Q: What does optB88-vdW//r2SCAN+rVV10 give for the reaction O-[C4H12NSi]* + Hf(NEtMe)4 → O-Hf(NEtMe)3* + [C4H12NSi]NEtMe (Hf(NEtMe)4 = tetrakis(ethylmethylamido)hafnium) at a full inhibitor layer of bis(dimethylamino)dimethylsilane (bound by SiMe2(NMe2)2 + H* → SiC4H12N* + C2H7N; 2.1 per nm²) on amorphous SiO2 with 4.1 OH per nm² (1.45 nm² cell) (remark: not checked against measurements; one patch of a glass that a learned potential made; the separated products may be too high; the slab has a lower form)?
A: The ΔE, separated reactants → separated products is -0.27 eV.

Q: What does scalar-relativistic r2SCAN give for an isolated system of one neutral nitrogen atom and one neutral antimony atom (lowest electronic state found, spin-unrestricted)?
A: The twice the total spin projection (2S_z) at 1 Å is 2, the twice the total spin projection (2S_z) at 1.1 Å is 0.00, the twice the total spin projection (2S_z) at 1.2 Å is 0.00, the twice the total spin projection (2S_z) at 1.3 Å is 0.00, the twice the total spin projection (2S_z) at 1.4 Å is 0.00 and the twice the total spin projection (2S_z) at 1.5 Å is 0.00.

Task: estimate the GGA-PBEsol result for monoclinic (P21/c) ZrO2 with La on 6.25% and Ce on 3.12% of cation sites and compensating vacancies on 1.56% of O sites (stress-free, one quasi-random Zr29La2CeO63 cell) (remark: not checked against measurements).
Answer: energy difference from the polar Pca2_1 phase, E − E(Pca2_1) -22.4 meV per formula unit

Q: What does ωB97M-V//ωB97X-D3(BJ) give for the gas-phase dissociative ionization e⁻ + GaMe(NH2) → GaMe + NH2⁺ + 2 e⁻ (remark: not checked against measurements)?
A: The thermodynamic energy threshold E_thr at 0 K is 13.16 eV.

Q: What does dielectric-dependent r2SCAN hybrid on r2SCAN geometries give for B on Ge's site at the 30° Shockley partial in Ge (Fd-3m) (Burgers vector 1/6⟨112⟩, line along ⟨110⟩, glide plane (111), core structure: glide set, with its core atoms paired along the line, one defect per 16.1 Å of line) (remark: the same calculation in r2SCAN missed its lab check in Si; an electronic state is unsure)?
A: The binding energy to the dislocation in charge state -1 (positive = attractive) is 0.25 eV.

Q: What does optB88-vdW//rev-vdW-DF2 give for the reaction Ni(tmeda)* → Ni(CH3N(CH3)CH2CHN(CH3)CH3)* + H* on Ni-terminated δ-Ni2Si(100) (axes b < a < c) (tmeda: tetramethylethylenediamine) (remark: this method puts whole depositions too far uphill)?
A: The reaction energy E_rxn, non-interacting separate adsorbates is 0.45 eV.

Task: estimate the HSE06 on r2SCAN geometries result for an In atom (bonded to 5 O; 3.74 Å from the defect) at interstitial H (charge -1; as H on metal; nearest metals Zn at 1.6 Å, In at 1.8 Å, In at 3.0 Å, Ga at 3.2 Å and In at 3.2 Å) in a-In–Ga–Zn–O with cation ratio In:Ga:Zn = 4:1:1 (remark: such values missed their lab check, which had only other elements; a learned potential made the glass; usually not the lowest form at this charge).
Answer: ¹¹⁵In NQCC (C_Q) 336 MHz

Q: What does LAK on r2SCAN geometries give for a Zn atom (neighbours O at 1.88, 1.92 and 1.93 Å; nearest metal In at 3.09 Å; 2.01 Å from the defect) at an O vacancy (charge +1; the missing O was bonded to 1 In, 1 Ga and 2 Zn; nearest metals Ga at 1.8 Å, Zn at 2.0 Å, In at 2.3 Å, Zn at 2.6 Å and Ga at 3.5 Å) in a-InGaZnO4 (low density, 5.53 g/cc) (remark: not checked against measurements; a learned potential made the glass; the isotropic part lacks core polarization; this form is never the stable one in HSE06)?
A: The ⁶⁷Zn isotropic hf coupling is 130 MHz, the smallest-magnitude principal value of the ⁶⁷Zn hyperfine tensor is 122 MHz, the intermediate-magnitude ⁶⁷Zn A-tensor principal component is 123 MHz and the zinc-67 principal hyperfine parameter A of largest magnitude is 145 MHz.

Task: estimate the CCSD(T)//PBE0-D3(BJ) result for the gas-phase reaction Sn(NMe2)(OiPr)3 → Sn(NMe2)(OiPr)2 + OiPr (remark: not checked against measurements; the program warned about an electronic state).
Answer: enthalpy of bond dissociation at 298 K 379.8 kJ/mol

Q: What does r²SCAN give for tetragonal Hf0.5Zr0.5O2 in P42/nmc with Y at 6.25% and Ce at 3.12% of the cation sites and O vacancies at 1.56% of the O sites for charge neutrality (stress-free, one quasi-random Zr15Hf14Y2CeO63 cell)?
A: The pseudocubic lattice parameter, shortest axis is 5.108 Å, the intermediate pseudo-cubic cell parameter is 5.122 Å and the longest edge of the pseudocubic cell is 5.196 Å.

Task: estimate the DD-PBE0 on HSE06 geometries result for gallium-site aluminum paired with a gallium-site vacancy in wurtzite GaN (charge -1, spin 1, about C1 symmetry, nucleus: N with 3 Ga at 1.92 to 1.93 Å, with the most spin, mean of 2 alike).
Answer: isotropic hyperfine parameter A_iso of ¹⁴N 17.0 MHz, axial part b of the ¹⁴N hyperfine interaction (A∥ = a_iso + 2b) 18.5 MHz, ¹⁴N NQCC 3.82 MHz and spin-up minus spin-down electron count in the atom's Voronoi cell 0.802 electrons

Q: What does ωB97M-V//PBE0-D3(BJ) give for the gas-phase reaction SiF2(CH3)2 → SiF2CH2 + CH4 (remark: not checked against measurements)?
A: The ΔH_rxn at 298 K is 284.0 kJ/mol.

Q: What does r2SCAN+rVV10 give for a 4-layer stack of H-MoTe2 in AbA BcB AbA BcB stacking (sites lettered from the bottom, anions in capitals, doped by two symmetric gates, carriers at 300 K, atoms held fixed) (remark: not checked against measurements)?
A: The layer-resolved hole fraction (layer 1 from the bottom, n_h = 3×10¹³ cm⁻²) is 0.27, the layer-resolved hole fraction (layer 2 from the bottom, n_h = 3×10¹³ cm⁻²) is 0.23, the layer-resolved hole fraction (layer 3 from the bottom, n_h = 3×10¹³ cm⁻²) is 0.13, the layer-resolved hole fraction (layer 4 from the bottom, n_h = 3×10¹³ cm⁻²) is 0.36, the layer-resolved hole fraction (layer 1 from the bottom, n_h = 1×10¹³ cm⁻²) is 0.16 and the layer-resolved hole fraction (layer 2 from the bottom, n_h = 1×10¹³ cm⁻²) is 0.35.

Task: estimate the GGA-PBEsol result for Co on Ru's site in hcp Ru (P63/mmc).
Answer: local moment of the impurity atom 0.0 μ_B and change in total magnetic moment due to the defect 0.0 μ_B

Q: What does PBE0-D3(BJ) give for gaseous Ge(NEt2)2?
A: The dipole moment is 1.23 D, the HOMO level is -5.76 eV, the calculated E_gap (HOMO-LUMO) is 4.80 eV, the zero-point vibrational energy is 731.3 kJ/mol, the standard-state entropy at 298 K is 515 J/(mol K) and the ω of the strongest IR band (harmonic) is 3123 cm-1.

Task: estimate the LAK on r2SCAN geometries result for an In atom (with a share of the trapped electrons; neighbours O at 2.14 and 2.43 Å; nearest metal Ga at 3.01 Å; 2.57 Å from the defect) at interstitial H (charge -1; as a hydroxyl; nearest metals Ga at 2.4 Å, Ga at 2.4 Å, In at 2.6 Å, In at 2.6 Å and Ga at 3.0 Å) in amorphous In-Ga-Zn oxide (In:Ga:Zn = 1:3:2) (remark: such values missed their lab check, which had only other elements; a learned potential made the glass; it may ionize in a larger cell; metals trap two of the electrons, and in HSE06 such forms are almost never as stable as charge +1).
Answer: ¹¹⁵In NQCC (C_Q) -352 MHz and η (EFG) 0.62

Task: estimate the optB88-vdW//rev-vdW-DF2 result for the reaction cyclo[C(CH2CH3)(O)CHCCHCH]* + O* → cyclo[C(CH2CH3)(O)CCCHCH]* + OH* on Rh(211) (remark: not checked against measurements).
Answer: reaction energy E_rxn, non-interacting separate adsorbates -0.28 eV

Task: estimate the PBE0-D3(BJ)/SMD//B3LYP-D4 result for the breaking of the Si-Si bond by HF in aqueous solution (SiGe modeled as the cluster SiH2(OH)-Si(SiH3)2GeH3) (3 further explicit waters, etchant at 1 mol/L, associative path) (remark: this method missed its lab check).
Answer: maximum Gibbs energy rise from the reactants or any minimum to a later transition state at 25 °C 60.5 kJ/mol and log10 k (Eyring, per bond, k in s⁻¹, 25 °C, 1 M etchant) 2.2

Task: estimate the r2SCAN+rVV10 result for indium-doped wurtzite Ga0.75Sc0.25N (2.08% of cation sites) (stress-free, one quasi-random Ga35Sc12InN48 cell).
Answer: mean Z* of N normal to the c axis -2.78 e and average cc component of the Born effective charge tensor of N -2.92 e

Q: What does PBE0-D3(BJ)//ωB97X-D3(BJ) give for the product complex of the gas-phase ligand exchange Sc(MeCp)3 + AlH3 → ScH(MeCp)2 + AlH2(MeCp) (singlet) (remark: not checked against measurements)?
A: The enthalpy relative to the separated reactants at 298 K is -157.4 kJ/mol.

Q: What does r²SCAN give for silver interstitial in amorphous Ta50C25N25 (relaxed from the largest voids, mean over sites) (remark: not checked against measurements; a learned potential made the glass; the glass settled further at some sites)?
A: The incorporation energy with respect to bulk Ag is 1.97 eV.

Q: What does r2SCAN+rVV10 give for rock salt Al0.75Sc0.25N with Y on 16.7% of the cation sites (stress-free, one quasi-random Al28Sc12Y8N48 cell)?
A: The CN_eff(N) is 5.4 and the average first-shell bond length of N is 2.132 Å.

Task: estimate the DD-r2SCAN result for oxygen-site fluorine paired with an aluminum-site vacancy in α-Al2O3 (R-3c) (in its lowest form at each charge) (remark: not checked against measurements).
Answer: relaxation volume ΔV_rel of the 0 charge state 3.7 Å3

Q: What does RPBE//rev-vdW-DF2 give for the elementary step MoOCl* + * → MoCl* + O* on Mo(321)?
A: The forward activation barrier from the adsorbed reactant is 0.55 eV.